Compound	Case	Functional	Remark	NQCC C_Q for Ga-71 [MHz]
low-density non-crystalline InGaZnO4 (mass density 4.75 g/cm³)	Ga atom (bonded to 4 O at 1.83 to 1.93 Å), melt-quench model no. 6, without defects	HSE06 on r2SCAN geometries	such values missed their lab check; a learned potential made the glass	24.1